Calculations on a Zr_Si-Hf_Si pair in alpha-quartz SiO2 [P3221] (charge +1, spin 1/2, about C1 symmetry, nucleus: Zr with 6 O at 1.90 to 2.82 Å, part of the defect, 2.19 Å from the atom with the most spin) with r²SCAN on HSE06 geometries (remark: the isotropic part lacks core polarization; in a test radical the isotropic part was over 25% off the all-electron value) yield a b(⁹¹Zr) (axial hf coupling, A∥ = a + 2b) of -0.22 MHz.
With TASK on r²SCAN geometries, we obtain for hexagonal SiC (4H, P6₃mc) with 3.0×10²¹ Be atoms/cm³ occupying 6.25% of the Si positions (periodic array of neutral dopants, site beside 4 C (hexagonal), at the undoped r2SCAN lattice, site symmetry 3m, no spin-orbit coupling) (remark: not checked against measurements; another form is close in energy, and other methods may prefer it; its carriers are neither clearly free nor bound) a doping-induced shift of the lowest sublevel of the split E_c (minority spin, ↓) of 0.175 eV, a spectral weight of the lowest component of the split conduction band minimum in the minority-spin channel of 73 %, a doping-induced shift of the second-lowest level of the split conduction band edge (minority spin) of 0.560 eV, a minority-spin spectral weight of the second-lowest CBM sublevel of 17 %, an energy shift with doping of the third-lowest level split from the conduction band edge (minority spin) of 0.731 eV and a share of spectral weight in the third-lowest sublevel of the split CBM, minority spin of 7 %.
Calculations on an In atom (bonded to 5 O; 3.59 Å from the defect) at an O vacancy (charge 0; the missing O was bonded to 2 In and 1 Ga; nearest metals In at 1.9 Å, In at 2.1 Å, Ga at 2.2 Å, In at 3.6 Å and In at 3.6 Å) in amorphous In-Ga oxide (In:Ga = 2:1) with HSE06 on r²SCAN geometries (remark: such values missed their lab check, which had only other elements; a learned potential made the glass; it may ionize in a larger cell) yield a QCC C_Q for In-115 of -278 MHz.
Calculations on an As_i center in wurtzite GaN [P63mc] (charge +3, no free-carrier scattering, 1e20 defects/cm³) with r²SCAN + T-matrix and Boltzmann transport (remark: this method missed its lab check on dopants that give free carriers; the defect's scattering is probably a little low) yield a phonon thermal conductivity normal to the c-axis at room temperature of 70.6 W/m-K and a lattice thermal conductivity along the c axis at room temperature of 60.4 W/m-K.
Calculations on an O vacancy near the interface of ZrO2/SiO2 on Si(001) (2.7 Å into the amorphous SiO2 from interface 3, the second interface of SiO2 with ZrO2, at a site bonded to 1 Si + 1 Zr, Fermi level at the VBM of Si, against O2 molecules) with HISS (remark: one site in one model; not checked against measurements) yield an E_f (q = +1) of 5.96 eV and an E_f (q = 0) of 6.62 eV.
With rev-vdW-DF2, we obtain for the band of the Mo-O stretch of O bonded to Mo (one mode per cell) at the reacting site after the step MoO2Cl2 → MoO2Cl* + Cl* on bare wurtzite ZnO(10-10) (1.3 nm² cell) (remark: such values missed their lab check in r2SCAN+rVV10; the product may have lower forms) a harmonic wavenumber of 1005 cm-1.
Calculations on an extra nickel atom in amorphous hydrogenated silicon carbide (a-SiC:H) with H content of 42% (charge +2, Fermi level at mid-gap, mean over cells' lowest sites) with r²SCAN (remark: not checked against measurements; the glass is a bond-switching model) yield an E_sol vs. bulk Ni of 3.90 eV and a dissolution energy with respect to a free Ni atom of -0.69 eV.
With DD-r²SCAN + one-dimensional multiphonon theory with HSE06 coupling, we obtain for S on O's site in β-Ga2O3 [C2/m] (on the O site with 3 Ga neighbours at a mean 1.91 Å, net spin 0 μB at charge +2 and 1 μB at charge +1) (remark: a lower electronic state was found; one charge is never the lowest (negative U); one vibration describes it poorly; from an extrapolated curve; other routes probably dominate; such values missed their lab check badly, and real capture can be far faster) a direct multiphonon-emission cross section for conduction-band electron capture at room temperature, q = +2 of 2.5e-14 cm².
With r²SCAN+rVV10, we obtain for a single In adatom on suspended single-layer 1H-MoS2 containing one S vacancy in its upper face, at 2% biaxial tension (at the transition state for passing through) (remark: the top is a crossing of two electronic states) an out-of-plane position relative to the sheet center plane of -1.92 Å, a net atomic charge of In from Bader analysis of 0.76 e, a Hirshfeld atomic spin moment, In of 0.02 μB, a total spin moment M_tot of 1 μB, a distance of closest approach between In and S atoms of 2.28 Å and a distance of closest approach between In and Mo atoms of 2.54 Å.
With rev-vdW-DF2, we obtain for W(CO)4 adsorbed on W(110) (remark: a ligand is bound by another atom than usual) a longest W-O bond length in the adsorbate of 2.25 Å.
With PBEsol ΔSCF on r²SCAN+rVV10 geometries, we obtain for a C atom (bonded to 3 H and C; one of 2 alike) of intact adsorbed AlMe2(OiPr) on bare Ge(100), with buckled dimers (p(2×2)) (coverage 0.78 per nm²) (remark: its lab check passed, but had no case like this) a C 1s binding energy (referenced to the vacuum level of the adsorbate-free surface, calibrated to one measured line) of 289.40 eV.
Calculations on a free-standing (11-20) film of 7 cation layers cut from hexagonal (P-3m1) La2O3 (indexed on a 3.9 × 3.9 × 6.1 Å cell, bare) with r²SCAN+rVV10 (remark: not checked against measurements) yield a surface formation energy (mean of both faces) of 1.3 J m⁻², an excess energy over the bulk hexagonal (P-3m1) phase of 484.8 meV per cation and a vacuum-level difference ΔE_vac between the two sides (absolute value) of 0.01 eV.
Calculations on an In atom (bonded to 5 O; 3.99 Å from the defect) at an O vacancy with two H 4.1 and 4.2 Å away (charge 0; as two H on metals; the missing O was bonded to 4 In; the metals nearest to the vacant site are In at 2.3 Å, In at 2.6 Å, In at 2.6 Å, In at 2.8 Å and Zn at 3.0 Å) in amorphous indium zinc oxide with an atomic In:Zn ratio of 1:2 with r²SCAN (remark: such values missed their lab check, which had only other elements; a learned potential made the glass) yield a QCC C_Q for In-115 of 227 MHz and an electric field gradient asymmetry parameter of 0.36.
Calculations on the reaction Si-N + HCl → Si-Cl + H-N of one molecule with one Si-N bond in hydrogenated amorphous silicon carbonitride (a-SiCN:H, 21 at.% H, Si46N32C26H28 cell) (at one 1.73 Å bond picked as typical, with the attacked Si bonded to 2 N and 2 C, and the leaving N to 3 Si at angles of 121° and 122° to the bond) with rev-vdW-DF2 on r²SCAN+rVV10 geometries (remark: barely checked against measurements; the glass is a bond-switching model; this glass's gap and easiest reactions may be those of defects; probably about 0.2 eV too low, to judge by coupled cluster on molecules; the attacked bond doesn't fully break) yield an energy of the activated complex relative to the free gas and the bare glass of 1.91 eV and an activation barrier ΔE‡ referenced to the molecule's most stable precursor state at the bond of 0.82 eV.
Calculations on a Ga_Sn-Al_Sn pair in rutile SnO2 [P42/mnm] (charge -1, spin 1/2, about Cs symmetry) with r²SCAN on HSE06 geometries yield an integrated spin density summed over all Al sites of -0.01 electrons, an integrated spin density summed over all Ga sites of -0.01 electrons, an integrated spin density summed over all O sites of 1.03 electrons and an integrated spin density summed over all Sn sites of -0.01 electrons.
With RPBE//rev-vdW-DF2, we obtain for the reaction Hf(N(CH3)2)(NH2)(Cp)* → Hf(N(CH3)2)(Cp)* + NH2* on Hf/N-terminated HfN(100) (remark: this method puts whole depositions too far uphill) a surface reaction energy ΔE, each adsorbate in its own cell of 0.50 eV.
With r²SCAN+rVV10, we obtain for the band of the bend of OH bonded to two Hf (the 2nd highest in wavenumber of 7 such; one mode per cell) at the reacting site before the step O-H* + O-Hf(OH)3* → (O)2Hf(OH)2* + H2O (earlier: HfCl4 binds at O-H and loses Cl as HCl, then H2O replaces the grafted group's Cl with OH, releasing HCl (three times)) on hydroxylated m-HfO2(-111) surface (OH coverage: 2.3 nm⁻² terminal, 2.3 nm⁻² bridging) (1.3 nm² cell) (remark: such values missed their lab check in r2SCAN+rVV10) a harmonic wavenumber of 961 cm-1 and a harmonic frequency with H replaced by D of 693 cm-1.
With HSE, we obtain for a Ta_i center in luzonite-type Ga3AlAs4 (an ordered alloy) (remark: a lower state may be missing; this method missed its lab check on levels) a PL FWHM (300 K, hole capture, initial charge +1) of 0.22 eV.
Calculations on a Co_Mg center in rock-salt MgO (net spin 0 μB at charge +1 and 1 μB at charge 0, in a metastable form at charge 0) with HISS (remark: the spin is unsure; a lower electronic state was found; such values missed their lab check) yield an emission bandwidth at 0 K for electron capture by a center of charge +1 of 0.89 eV and a PL FWHM (0 K, hole capture, initial charge 0) of 0.79 eV.
Calculations on the reaction Mo((CH3)3CN)2(N(CH3)2)2* + H* → Mo((CH3)3CN)2(N(CH3)2)* + HN(CH3)2* on Si-terminated hexagonal MoSi2(10-11) with harmonic transition-state theory on r²SCAN+rVV10//rev-vdW-DF2 (remark: the same calculation in rev-vdW-DF2 missed its lab check on barriers; a much lower path may exist; only an estimate, as no saddle converged) yield a log10 of the forward rate constant in site⁻¹ s⁻¹ at 200 °C and unit coverages of -4.4, a log10 of the forward rate constant in site⁻¹ s⁻¹ at 300 °C and unit coverages of -1.4, a log10 of the forward rate constant in site⁻¹ s⁻¹ at 400 °C and unit coverages of 0.7 and a lg(k_rev/s⁻¹) at 300 °C, site-normalised, unit coverages of -14.9.
With HSE, we obtain for iron diffusing interstitially in c-BN (path: the lowest for long-range travel, charge 0) (remark: a rival form or path lies close; not checked against measurements) a migration volume ΔV_m = ∂E_m/∂P of 1.1 Å^3, a dE_m/dε for in-plane biaxial strain, (001) plane (ε > 0 in tension, min. over orientations) of -103 meV/%, a strain derivative of the migration barrier for biaxial strain in the (001) plane (tensile positive), maximum over orientations of 32 meV/%, a lowest (signed) strain coefficient of the migration energy among orientations, under uniaxial tension along [110] of -231 meV/% and a max. dE_m/dε over orientations (uniaxial stress ∥ [110], tensile ε > 0) of 127 meV/%.
Calculations on the reaction Si3H8* → SiH3SiHSiH3* + H* on Si-terminated CoSi2(111) precovered with 3.6 CO per nm² (1.12 nm² cell) with RPBE//rev-vdW-DF2 (remark: any barrier to entering the layer is left out) yield a transition-state energy relative to the gas-phase reactant of 1.14 eV.
Calculations on CH3CH(CH3)OH* → CH3CH(CH2)OH* + H* on Ru(0001) precovered with 1.3 hfac nm⁻² (1.59 nm² cell, hfac: hexafluoroacetylacetonate) with harmonic transition-state theory on optB88-vdW//rev-vdW-DF2 (remark: the same calculation in rev-vdW-DF2 missed its lab check on clean surfaces' barriers; any barrier to entering the layer is left out; may be too fast, as any rise to the separated fragments isn't counted) yield a log10 of the reactive uptake coefficient at 300 °C, excluding site blocking by the layer of 0.0.
Calculations on the reaction Ni(Me-amd)2(g) → Ni(s) + 7/2 C(s) + 2 N2(g) + 9/2 CH4(g) (Me-amd: N,N'-dimethylacetamidinate) with r²SCAN+rVV10//rev-vdW-DF2 (remark: this method missed its lab check, putting depositions too far uphill) yield a ΔE_rxn (electronic) of -3.66 eV, a reaction free energy at 200 °C with each gas at 1 bar of -7.45 eV, a reaction free energy at 300 °C with each gas at 1 bar of -8.15 eV and a reaction free energy at 400 °C with each gas at 1 bar of -8.83 eV.
With LC-ωPBE-D3(BJ)/SMD//B3LYP-D4, we obtain for the aqueous cleavage of the Al-N bond of AlF2(H2O)-NHAl(OH)2(H2O) (a cluster model of AlN) by HCl (3 further explicit waters, etchant at 1 mol/L, its parts already together, a path on which the metal first binds the new group) (remark: this method missed its lab check; includes the metal's uptake of water; the metal may hold too few waters; forms with a further bridge, which can be much lower, were left out) a Gibbs free energy of the reactant complex relative to the separated reactants at 25 °C of -38.8 kJ/mol, a ΔG‡(TS1) vs. separated reactants (Al–Cl formation + H transfer, 25 °C) of -6.9 kJ/mol, a Gibbs free energy of the intermediate (bond intact, new non-water ligand on the metal) relative to the separated reactants at 25 °C of -26.3 kJ/mol, a Gibbs free energy of TS2 (Al–N bond cleavage) relative to the separated reactants at 25 °C of 33.8 kJ/mol and a Gibbs energy ΔG of the post-reactive complex relative to the reactants at infinite separation (25 °C) of -75.9 kJ/mol.
Calculations on a H_i-Y_Al pair in alpha-Al2O3 [R-3c] (charge 0, spin 1/2, about C1 symmetry) with PBEsol on HSE06 geometries (remark: this charge is never the stable one) yield an integrated spin density summed over all Al sites of 0.03 electrons, an integrated spin density summed over all H sites of 0.61 electrons, an integrated spin density summed over all O sites of 0.36 electrons and an integrated spin density summed over all Y sites of 0.00 electrons.
Calculations on the gas-phase abstraction Ti(N(CH3)2)2Cl2 + CH3 → Ti(N(CH3)2)2Cl + CH3Cl with transition-state theory with Eckart tunneling on PBE0-D3(BJ)//ωB97X-D3(BJ) (remark: not checked against measurements) yield a log10 of the high-pressure-limit rate constant (cm³ molecule⁻¹ s⁻¹) at 100 °C of -23.1, a log10 of the high-pressure-limit rate constant (cm³ molecule⁻¹ s⁻¹) at 200 °C of -21.1, a log10 of the high-pressure-limit rate constant (cm³ molecule⁻¹ s⁻¹) at 300 °C of -19.7 and a log10 of the high-pressure-limit rate constant (cm³ molecule⁻¹ s⁻¹) at 400 °C of -18.8.
Calculations on AlSb [F-43m] (in shear on (111) along [1-10], other stresses relaxed) with r²SCAN (remark: not checked against measurements) yield an engineering shear strain γ at the ideal shear strength of 31.5 %.
With ωB97M-V/C-PCM//B3LYP-D4, we obtain for the Si-H cleavage reaction between the OH⁻ anion and SiGe in aqueous media (cluster model: SiH(GeH3)F-H) (3 further explicit waters, etchant at 1 mol/L, associative path) (remark: this method missed its lab check; the change with temperature is unreliable; rough, as its top isn't a saddle) a common logarithm of the transition-state theory (TST) rate per bond per second in 1 molar etchant at 80 °C of 5.1.
Calculations on the reaction Si2H6(g) → SiH3* + SiH3* (dissociative adsorption; SiH3 goes to the Ga atom and SiH3 to the As atom) at two bonded surface atoms (bare Ga and bare As) on clean GaAs (110) (1.35 nm² cell) with transition-state theory on HSE06-D3(BJ)//r²SCAN+rVV10 (remark: r2SCAN+rVV10 missed its lab check on barriers) yield a log₁₀ of the rate of crossing the barrier from the gas, per free site, in s⁻¹, at p = 1 Torr and T = 400 °C of -2.7, a log₁₀ of the rate of crossing the barrier from the gas, per free site, in s⁻¹, at p = 1 Torr and T = 550 °C of -1.8, a log₁₀ of the rate of crossing the barrier from the gas, per free site, in s⁻¹, at p = 1 Torr and T = 700 °C of -1.2, a log10 k (s⁻¹) for barrier crossing from the adsorbed state, 400 °C of 3.6, a log10 k (s⁻¹) for barrier crossing from the adsorbed state, 550 °C of 5.1 and a log10 k (s⁻¹) for barrier crossing from the adsorbed state, 700 °C of 6.1.
With RPBE at r²SCAN's lattice, we obtain for an Al_Si-Al_Si pair in sinoite (Si2N2O) (charge 0, C1 symmetry, local vibrational mode: the 2nd highest of 2, mainly a stretch of N-Al, in a phonon gap) (remark: its lab check passed, but had no case like this; may lie within the host's longitudinal optical band) a harmonic wavenumber of 803 cm-1.
Calculations on the recoil ejection of Ti(OH) from the surface of hydroxylated anatase TiO2(001), with 4.7 terminal OH per nm² (kick along the outward normal to the group Ti(OH) as a whole, which has 4 Ti-O bonds to the surface and whose Ti lies 2.25 Å below the highest atom, 1.28 nm² cell at 0 K, one trajectory after a recoil of 16.73 eV) with r²SCAN molecular dynamics yield a TiO(OH) exit angle relative to the normal as it clears the surface of 2 °, an in-plane COM kinetic energy of the outgoing TiO(OH) as it escapes the surface of 0.00 eV, a kinetic energy of the TiO(OH) group about its centre of mass as it comes free of 0.97 eV, a slab KE as the TiO(OH) fragment clears the surface of 2.12 eV and a Δr_max of the slab atoms as the ejected TiO(OH) comes clear of 1.88 Å.